C1 N4 Ta5 in P$\bar{6}$m2, tungsten replacing tantalum (site 3 of 3), 5% W-doped
functional: r2SCAN
density of states within about 0.4 eV of the Fermi energy: 0.211 states/eV per atom

Ge1 Si3 Ti1 Zr1 in C222$_1$, neutral zirconium vacancy defect, supercell size: 36 atoms
functional: r2SCAN+SOC
density of states within about 0.4 eV of the Fermi energy: 0.404 states/eV per atom

Au5 Co3 Cu1 In6 in P31m, pair arrangement: intermediate
functional: HSE06
density of states within about 0.4 eV of the Fermi energy: 0.237 states/eV per atom
DOS spin polarization near E$_F$: -20.24 %
highest spin magnetic moment among all atomic sites: 2.021 μB

Pd9 Sb2 Zr1 in P4/mmm, neutral palladium vacancy defect (site 1 of 4), supercell size: 24 atoms
functional: PBEsol
density of states within about 0.4 eV of the Fermi energy: 0.478 states/eV per atom

C1 N1 Ti1 W1 in P3, niobium replacing titanium (site 3 of 3), substitution level 1/9
functional: r2SCAN+rVV10
density of states within about 0.4 eV of the Fermi energy: 0.313 states/eV per atom

Ag1 Al1 Zr1 in P31m
functional: r2SCAN+SOC
density of states within about 0.4 eV of the Fermi energy: 0.473 states/eV per atom

Ag1 Au3 Sr2 in Cm, neutral silver vacancy defect, supercell size: 24 atoms
functional: optPBE-vdW
density of states within about 0.4 eV of the Fermi energy: 0.324 states/eV per atom

Mg1 Pd4 Sc2 Sn1 in R$\bar{3}$m, neutral tin vacancy defect, supercell size: 32 atoms
functional: HSE06
density of states within about 0.4 eV of the Fermi energy: 0.392 states/eV per atom

YB$_4$ (yttrium tetraboride) in P4/mbm, oxygen replacing boron (site 1 of 3), substitution level 1/32
functional: r2SCAN
density of states within about 0.4 eV of the Fermi energy: 0.143 states/eV per atom

Rh5 Ru7 in P3m1, iron replacing rhodium (site 4 of 5), 20% Fe-doped
functional: LAK
density of states within about 0.4 eV of the Fermi energy: 0.986 states/eV per atom
DOS spin polarization near E$_F$: -7.17 %
net μ$_{spin}$ per cell: 2.578 μB
highest spin magnetic moment among all atomic sites: 3.162 μB

Fe1 Mg1 P2 Ru1 in I$\bar{4}$m2, neutral iron on the magnesium site, supercell size: 25 atoms
functional: PBEsol
density of states within about 0.4 eV of the Fermi energy: 0.591 states/eV per atom
DOS spin polarization near E$_F$: -10.14 %
net μ$_{spin}$ per cell: 3.868 μB
highest spin magnetic moment among all atomic sites: 3.150 μB

B1 Ga2 Mg3 Ru3 in P31m, lead replacing magnesium, substitution level 1/9
functional: PBEsol
density of states within about 0.4 eV of the Fermi energy: 0.445 states/eV per atom

Cu1 O6 Po1 Ra2 in Fm$\bar{3}$m, neutral copper vacancy defect, supercell size: 40 atoms
functional: mBEEF
density of states within about 0.4 eV of the Fermi energy: 0.423 states/eV per atom

IrRh in R-3m, Cu substituting for Ir, 1 in 16
functional: r2SCAN+rVV10
density of states within about 0.4 eV of the Fermi energy: 1.072 states/eV per atom

Ca2Pt4GaSi3 in C222, In substituting for Si (5-fold site), 1 in 9
functional: rev-vdW-DF2
density of states within about 0.4 eV of the Fermi energy: 0.427 states/eV per atom

Hf3ZrO in Pm-3m
functional: HSE06
density of states within about 0.4 eV of the Fermi energy: 0.522 states/eV per atom

Hf3 N6 Ti2 Zr1 in P4/mmm
functional: r2SCAN+SOC
density of states within about 0.4 eV of the Fermi energy: 0.384 states/eV per atom

Li2PdSb in F-43m, neutral Li vacancy (next to 4 Li and 4 Sb), 32-atom cell
functional: HSE06
density of states within about 0.4 eV of the Fermi energy: 0.285 states/eV per atom

TiHfCN in Pmm2
functional: HSE12s
density of states within about 0.4 eV of the Fermi energy: 0.221 states/eV per atom

N4 Ta1 Ti7 in C2/m, two solute atoms far from each other
functional: r2SCAN+SOC
density of states within about 0.4 eV of the Fermi energy: 0.458 states/eV per atom

1T-silicon ditelluride
functional: optB88-vdW
density of states within about 0.4 eV of the Fermi energy: 0.512 states/eV per atom

1T-tantalum disulfide, lead replacing tantalum, substitution level 1/18
functional: vdW-DF3-opt2
remark: doubtful: the cells may differ in a second way, such as a distortion that only some of them made, so their differences needn't come from the stated change
density of states within about 0.4 eV of the Fermi energy: 0.427 states/eV per atom

Nb4GeC2Sb in P-6m2, neutral Sb interstitial, 32-atom cell
functional: SCAN+rVV10
density of states within about 0.4 eV of the Fermi energy: 0.442 states/eV per atom

MgPtPd2 in P4/mmm, Zn substituting for Pd, 1 in 16
functional: HSE06
density of states within about 0.4 eV of the Fermi energy: 0.539 states/eV per atom

Al1 Co1 Hf1 Ru1 in F$\bar{4}$3m, zinc replacing aluminum, substitution level 1/8
functional: LDA
density of states within about 0.4 eV of the Fermi energy: 0.396 states/eV per atom

TaAu5 in Amm2, Hf substituting for Ta, 1 in 6
functional: WC
density of states within about 0.4 eV of the Fermi energy: 0.497 states/eV per atom

Au1 C2 Hf4 S1 in P$\bar{6}$m2
functional: AM05
density of states within about 0.4 eV of the Fermi energy: 0.428 states/eV per atom

Ge3 Te4 in R$\bar{3}$m
functional: LDA
density of states within about 0.4 eV of the Fermi energy: 0.531 states/eV per atom

Ta3Re3S11Cl in P1, middle pair
functional: HSE06+D3(BJ)
density of states within about 0.4 eV of the Fermi energy: 0.149 states/eV per atom

Ca3Mg2Ga in C2/m, Cd substituting for Ga, 1 in 6
functional: LDA
density of states within about 0.4 eV of the Fermi energy: 0.714 states/eV per atom

Cr1 Ga4 in Im$\bar{3}$m, neutral chromium vacancy defect, supercell size: 25 atoms
functional: HSE06
density of states within about 0.4 eV of the Fermi energy: 0.297 states/eV per atom

V2Pt3Se5Te5 in P1, neutral Pt interstitial, 30-atom cell
functional: r2SCAN+rVV10
density of states within about 0.4 eV of the Fermi energy: 0.330 states/eV per atom
DOS spin polarization near E$_F$: 28.97 %
net μ$_{spin}$ per cell: 5.912 μB
highest spin magnetic moment among all atomic sites: 1.628 μB